Computed values

* film of rhodium(111) on calcium fluoride (110): r2SCAN+rVV10 with HSE06 band edges Schottky barrier Φn 4.65 eV
* strontium fluoride (110) [Fm-3m]/zirconia(110) [Pca21] stack: r2SCAN+rVV10 interfacial work of separation 1.30 J m⁻², minimum interfacial distance 2.09 Å, interface dipole Δ -1.17 eV
* tetracalcium trialuminate (100) [I-43m]/silicon(100) [Fd-3m] stack: r2SCAN+rVV10 minimum interfacial distance 1.67 Å, interface dipole Δ -2.96 eV
* PtTl–alumina interface: r2SCAN meta-GGA (remark: a learned potential made the glass) metal work function after separation from the dielectric 3.81 eV, rigid work of separation 0.307 J m⁻²
* Pb on InAs(110): r2SCAN with HSE06 band edges (remark: this method failed a lab check: a barrier's change between two contacts on one III–V crystal; this method failed a lab check: a barrier's change between two nitrides or other such compounds on Si or Ge) Schottky barrier Φn -0.198 eV, Schottky barrier Φp 0.447 eV
* AuSn4(001) [Ccce]/praseodymium(III) oxide (0001) [P-3m1] stack: r2SCAN+rVV10 minimum interfacial distance 2.13 Å, interface dipole Δ 0.443 eV
* thallium(0001) [P63/mmc]/Ti8C5(0001) [R-3m] stack: r2SCAN+rVV10 interfacial work of separation 2.50 J m⁻², minimum interfacial distance 2.82 Å, V_CPD -1.08 eV
* Ibam Ba2ZnAs2(010) on C2/c GdNbO4(110): r2SCAN+rVV10 interfacial work of separation 1.07 J m⁻², minimum interfacial distance 2.54 Å, interface dipole Δ 0.233 eV
* monolayer tin monoxide supported on Nb2CS2: r2SCAN+rVV10 with HSE06 band edges (remark: this method failed a lab check: a barrier's change between two contacts, against spectra) Schottky barrier Φn 3.05 eV, Schottky barrier Φp 0.937 eV
* MgBr2 on ZrS3: r2SCAN+rVV10 with HSE06 band edges band offset CBM(top layer) − CBM(bottom layer) 2.47 eV
* gold(111) [Fm-3m]/calcium molybdate (101) [I41/a] stack, coincidence cell 2: r2SCAN+rVV10 (remark: this method failed a lab check: work of separation) interfacial work of separation 0.581 J m⁻²
* titanium carbide (100) [Fm-3m]/niobium nitride (100) [Fm-3m] stack: r2SCAN+rVV10 interfacial work of separation 4.15 J m⁻², minimum interfacial distance 2.16 Å, V_CPD 1.28 eV
* monolayer zirconium diselenide supported on tantalum diselenide: r2SCAN+rVV10 unrelaxed W_sep 0.266 J m⁻², out-of-plane spacing between the 2D layer and the electrode 3.37 Å, work function Φ of the contact 5.61 eV, vacuum level shift on adding the 2D layer -0.0291 eV
* P-31m CaSb2O6(10-12) on Cmcm Ta3N5(110): r2SCAN+rVV10 interfacial work of separation 1.50 J m⁻², minimum interfacial distance 2.08 Å, interface dipole Δ 0.328 eV
* P63/mmc TaS2(0001) on P63/mmc Ru(0001): r2SCAN+rVV10 interfacial work of separation 2.30 J m⁻², minimum interfacial distance 2.34 Å, V_CPD 0.923 eV
* ThGe(100) [Fm-3m]/zirconium silicate (110) [I41/amd] stack: r2SCAN+rVV10 (remark: this method failed a lab check: work of separation) interfacial work of separation 1.04 J m⁻²
* R-3m PdCoO2(01-15) on Fm-3m TaC(100): r2SCAN+rVV10 interfacial work of separation 2.19 J m⁻², minimum interfacial distance 2.03 Å, V_CPD 0.591 eV
* Im-3m Ta(100) on Fm-3m CaTe(100): r2SCAN+rVV10 with HSE06 band edges (remark: this method failed a lab check: a barrier's change between two metals on one substrate) Schottky barrier Φn 0.121 eV, Schottky barrier Φp 1.90 eV
* dimolybdenum boride (101) [I4/mcm] on a palladium(II) selenide (110) [P42/mbc] substrate: r2SCAN+rVV10 with HSE06 band edges (remark: this method failed a lab check: a barrier's change between two metals on one substrate) Schottky barrier Φn 0.174 eV, Schottky barrier Φp 0.735 eV
* Al5C3N(0001) [P63/mmc]/tin selenide (010) [Cmcm] interface: r2SCAN+rVV10 with HSE06 band edges band offset VBM(film) − VBM(substrate) -0.667 eV, band offset CBM(film) − CBM(substrate) 1.14 eV
* Al0.875Ga0.125P/Al0.5Ga0.5P interface (substrate: GaP(001)): HSE06+SOC band offset CBM(second layer) − CBM(first layer) 0.228 eV, band offset VBM(first layer) − VBM(second layer) -0.218 eV, calculated band gap Eg of the first layer 2.20 eV, calculated band gap Eg of the second layer 2.21 eV
* P-3m1 Sc2C(0001) on R3m InSe(0001): r2SCAN+rVV10 with HSE06 band edges (remark: this method failed a lab check: a barrier's change between two metals on one substrate) Schottky barrier Φn 0.613 eV, Schottky barrier Φp 0.511 eV
* HgCd2 (I4/mmm, No. 139): r2SCAN meta-GGA calculated density 10.32 g/cm³, decomposition energy (negative if stable) -2 meV/atom, atomisation energy per atom 0.87 eV per atom, DOS(EF) 0.28 per eV per atom
* silver(111) [Fm-3m]/LuNiSb(110) [F-43m] stack: r2SCAN+rVV10 (remark: this method failed a lab check: work of separation) interfacial work of separation 1.88 J m⁻²
* CuAu(101) on Al2O3(100) (β-gallia structure): r2SCAN+rVV10 (remark: this method failed a lab check: a work of adhesion's change between two substrates) interfacial work of separation 0.600 J m⁻², W_adh (upper limit 2 × metal surface energy) 0.596 J m⁻², equilibrium contact angle 125 °
* aluminum(111) [Fm-3m]/cadmium chloride (0001) [R-3m] stack: r2SCAN+rVV10 (remark: this method failed a lab check: work of separation) interfacial work of separation 0.230 J m⁻²
* calcium metaantimonate (10-12) [P-31m]/barium selenide (100) [Fm-3m] stack: r2SCAN+rVV10 interfacial work of separation 0.770 J m⁻², minimum interfacial distance 2.50 Å, interface dipole Δ 0.824 eV
* VRh3(111) [Pm-3m]/molybdenum disulfide (0001) [P63/mmc] stack: r2SCAN+rVV10 minimum interfacial distance 2.31 Å, interface dipole Δ 0.175 eV
* Fm-3m PbSe(110) on F-43m ZnTe(110): r2SCAN+rVV10 interfacial work of separation 0.784 J m⁻², minimum interfacial distance 2.46 Å, interface dipole Δ -0.588 eV
* CoPt(101) [P4/mmm]/germanium difluoride (101) [P212121] stack: r2SCAN+rVV10 minimum interfacial distance 2.16 Å, interface dipole Δ 0.844 eV
* sodium iodide (100) [Fm-3m]/zinc diselenide (100) [Pa-3] interface: r2SCAN+rVV10 with HSE06 band edges band offset VBM(film) − VBM(substrate) -1.12 eV, band offset CBM(film) − CBM(substrate) 1.69 eV
* tellurium dioxide (101) [P41212]/boron(10-11) [R-3m] stack: r2SCAN+rVV10 interfacial work of separation 2.99 J m⁻², minimum interfacial distance 1.45 Å, interface dipole Δ -1.19 eV